Compound & Symmetry & System & Functional & Remark & Theoretical band gap E_g [eV] \\
\hline
CuIn & No. 194 & - & optPBE-vdW & - & 0.0 \\
Cu3CoMg4 & No. 123 & - & HSEsol & - & 0.0 \\
Sn3Ni2 & No. 164 & - & SG4 & doubtful: it relaxed to a cell whose proportions differ from the given one's by over 8% & 0.0 \\
SnInAu2 & No. 164 & 2 + 2 superlattice & HSE06 hybrid DFT & - & 0.0 \\